Simulation summary

* orthorhombic BeSiB2O6 [#43], temperature: 300, grain: 20: r²SCAN LTC in the direction of easiest heat flow at 300 K from the phonon Boltzmann equation at the r2SCAN level 48.35 W/(m K), lattice contribution to the thermal conductivity at 300 K (directional average, single isotope per element, r2SCAN + BTE) 45.36 W/(m K), relative weight of four-phonon processes in the scattering of heat-conducting phonons at 300 K (r2SCAN Boltzmann transport) 2.5 %, phonon mean-free-path at a normalised accumulated thermal conductivity of 0.5 at 300 K (Peierls–Boltzmann equation, r²SCAN) 98.1 nm, lattice thermal conductivity κa at 300 K from r2SCAN BTE calculations 41.52 W/(m K), b-axis κl at T = 300 K obtained by solving the BTE with the r²SCAN functional 48.35 W/(m K)
* monoclinic Ba2Sr3Ge2N6(010) surface [#15]: r²SCAN surface energy per unit area 0.8 J m⁻²
* rhombohedral Li12Mg4Pd5Ge5Te3 [#160]: r2SCAN+rVV10 modulus of elasticity in shear 28 GPa, E-modulus 71 GPa
* monoclinic ScBr2Cl [#12]: r2SCAN+D4 mean atomic volume 29 Å^3/atom
* monoclinic MgSb2 [#14]: r2SCAN+rVV10 incompressibility 33 GPa
* trigonal PbGe2O6 [#162]: DD-r2SCANH with spin-orbit coupling energy by which the lowest direct gap exceeds the band gap with the DD-r2SCANH functional 0.08 eV
* Na2AgAl3Se6 [C2/c]: r²SCAN ΔEf -1.1 eV/atom
* monoclinic SrLa2C6 [#4]: derived from AMSET without the carriers' screening of phonons (r2SCAN's bands fitted to HSE06's, with spin-orbit coupling), and from the phonons' Boltzmann equation (r2SCAN) ZT_max (n-type, T = 900 K, κph scaled from 300 K) 0.55
* orthorhombic GaTeBr [#31]: HSE06+D3 theoretical band-gap energy 2.9 eV
* tetragonal Pt2B [#136]: HSE06 theoretical band-gap energy 0.0 eV
* cubic CrB4O6N [#216]: r2SCAN+U crystallographic density Dx 3.61 g/cm3, energy relative to competing phases 20 meV/atom
* triclinic ordered K0.5Na0.5SbSe2 [#1]: r2SCAN+rVV10 crystallographic density Dx 4.25 g/cm3, energy relative to competing phases 36 meV/atom, atomisation energy per atom 3.05 eV/atom